crystal, space group, functional, modulus of elasticity in shear [GPa], elastic modulus [GPa]
Ta3Te2, C2/m, r²SCAN+rVV10, 26, 66
PdSn, P6_3/mmc, r2SCAN meta-GGA, 30, 84
N12Nb7Ti, Pm, r2SCAN meta-GGA, 162, 415
HoScB4, P6/mmm, r2SCAN meta-GGA, 183, 413
Hf5Os12Re12, I-43m, r2SCAN meta-GGA, 136, 358
tungstic oxide, P6cc, r2SCAN meta-GGA, 46, 125
Ag20Bi3F32Ru, I-42m, r2SCAN meta-GGA, 5, 15
CoPt4, I4/mmm, DFT (PBEsol), 93, 250
O43Ti17Y6, F-43m, r2SCAN meta-GGA, 66, 175
CNTi3, P3_112, r2SCAN meta-GGA, 129, 317
AcF5K2, Cmcm, r2SCAN meta-GGA, 11, 28
AlCo2Fe, P4/mmm, r2SCAN meta-GGA, 121, 302
Ba3SrGe2, P21/m, DFT (PBEsol), 14, 36
Cu11Ga4Zn, Cm, r2SCAN meta-GGA, 51, 136
Mg15O48OsTi16, R3, r2SCAN meta-GGA, 85, 221
GeNi3Se2, P6_3/mmc, r2SCAN meta-GGA, 15, 41
LiRh2O4, P21/c, r2SCAN meta-GGA, 66, 174
I3La2Li, I4/mmm, r²SCAN+rVV10, 15, 39
FeGe2Sc, Pbam, r2SCAN meta-GGA, 74, 180
Al7Ba2TeZr2, P-3m1, r2SCAN meta-GGA, 34, 83
orthorhombic perovskite F3HgK, -, r2SCAN meta-GGA, 12, 34
AsCuRa4S3, P4/nmm, r2SCAN meta-GGA, 19, 50
CoFe4Ga2, R-3m, r2SCAN meta-GGA, 65, 170
Sr4Zn2Ta2O11, Cm, r2SCAN meta-GGA, 47, 125
Ag11O16P3RuSc, P1, r2SCAN meta-GGA, 11, 32
AlRu2Sc, Fm-3m, r2SCAN meta-GGA, 75, 197
C5SbTi6, R3m, r2SCAN meta-GGA, 139, 340
BaSr3(O2)4, Cmmm, r²SCAN+rVV10, 48, 123
N4Sr2TiZr, P4/nmm, r2SCAN meta-GGA, 53, 139
GaSbTe, Pnma, r2SCAN meta-GGA, 13, 33
Cs2ZnInBi2, P-4m2, r²SCAN+rVV10, 7, 20
MoSe16W7, P-6m2, r²SCAN+rVV10, 38, 91